Calculated properties

- gaseous VO(OiPr)2⁺, singlet, cation of: diisopropoxooxovanadium: ωB97X-D3(BJ) Hirshfeld charge q(V) 0.90 e, charge from Hirshfeld population analysis on the lone O bound to the central V -0.21 e, Hirshfeld charge on each isopropoxo ligand 0.16 e
- unsupported puckered GeS monolayer with two adjacent S atoms removed from the same plane: HSE06 hybrid DFT (remark: the same atoms are lower as another defect; such values missed their lab check) (+/0) defect level above the top of the valence band 0.82 eV, (+/0) defect level below the bottom of the conduction band 1.64 eV, defect level ε(+1/0) with respect to the vacuum level -4.77 eV, (0/−) defect level above the top of the valence band 1.92 eV, (0/−) defect level below the bottom of the conduction band 0.54 eV, defect level ε(0/-1) with respect to the vacuum level -3.67 eV
- nitrogen-on-oxygen substitutional defect in amorphous indium-gallium-zinc oxide (In:Ga:Zn molar ratio of 2:1:3), EF = E_CBM, chemical potentials from ½N2 and ½O2, O site with bonds of 1.86 Å to Ga, 1.99 and 2.07 Å to Zn and 2.24 Å to In before substitution: DD-PBE0 (remark: a learned potential made the glass; not checked against measurements, and a related check on crystals missed; a single hole may be bound too weakly; one site in one model) energy of formation for charge state 0 4.89 eV
- a-InGaZnO4 obtained at a quenching rate of 3 K ps⁻¹, O atom (bonded to 2 In, 1 Ga and 1 Zn; 3.13 Å from the defect) at an O vacancy (charge +2; the missing O was bonded to 2 Ga and 2 Zn; nearest metals Ga at 2.1 Å, Zn at 2.2 Å, Zn at 2.3 Å, Ga at 2.3 Å and In at 3.4 Å): LAK on r2SCAN geometries (remark: such values missed their lab check; a learned potential made the glass) ¹⁷O quadrupole coupling C_Q (eQV_zz/h) -2.81 MHz
- gaseous WCl6, name: tungsten hexachloride: ωB97M-V//ωB97X-D3(BJ) Cl 3p character of the vertically ionized orbital 100 %, rms radius of the hole orbital for vertical ionization 2.2 Å
- otherwise hydrogen-covered silicon (001)-(2×1) surface, reaction Si2H5* → SiH* + SiH4(g) (elimination from an adsorbed fragment; the group's SiH3 leaves with one of its own H atoms) at the two atoms of one dimer (Si-Si2H5 and Si-H), 2.36 nm² surface cell: HSE06-D3(BJ)//r2SCAN+rVV10 (remark: not checked against measurements) energy barrier 1.79 eV, energy barrier of the reverse surface reaction, from adsorbed products 0.04 eV, overall activation energy, largest rise from any state to a later one, with desorption included 2.08 eV
- C2H6 adsorbed on bare bixbyite In2O3(111), coverage 0.56 per nm², intact: r2SCAN+rVV10 adsorption energy, defined as E(adsorbate/surface) − E(surface) − E(free adsorbate) -0.44 eV
- gas-phase dissociative ionization e⁻ + ZrCl(OEt) → ZrCl⁺ + OEt + 2 e⁻: B2GP-PLYP-D3(BJ)//ωB97X-D3(BJ) (remark: not checked against measurements; a ground state's spin is unsure; a structure keeps a stray imaginary mode) 0 K thermochemical threshold energy 11.86 eV
- the gas-phase reaction cyclo[C(CH3)CH2CH2CH2CH2CH] → cyclo[C(CH3)CHCH2CH2CHCH] + H2: rev-vdW-DF2//PBE0-D3(BJ) (remark: not checked against measurements) enthalpy of reaction at 298 K 100.8 kJ mol⁻¹
- face-centered cubic gold: r2SCAN meta-GGA a-axis length 4.125 Å; vs experiment: a = 4.1 Å (fcc, 298 K)
- Zr-substituted perovskite SrTiO3 (1 Zr on Ti sites per 4 formula units), (001) epilayer with -3% strain along both in-plane directions, space group P4, referred to pseudocubic axes a ≤ b, monodomain, constant strain, 0 K: r2SCAN+rVV10 with PBEsol's Born charges and ε∞ (remark: this method missed its lab check; for one orientation of the dopants; the cell is polar, so this may be a frozen ferroelectric's response; omits the quantum motion that keeps real SrTiO3 non-polar) relative permittivity normal to the film between −1 and +1 MV/cm 40.8, out-of-plane polarization change ΔP⊥ under a field of 1 MV/cm applied in the stiffer sense 3.38 μC cm⁻², energy-storage density W at 1 MV/cm normal to the film in the stiffer sense 1.66 J/cm³
- gaseous GaH(NEtMe), name: (ethylmethylamido)hydridogallium: ωB97M-V//ωB97X-D3(BJ) Ga 4p character of the vertically ionized orbital 43 %, Ga 4s character of the vertically ionized orbital 26 %, H 1s character of the vertically ionized orbital 15 %, N 2p character of the vertically ionized orbital 5 %, contribution from outside the free atoms' occupied shells to the orbital emptied by vertical ionisation 7 %, rms radius of the hole orbital for vertical ionization 1.8 Å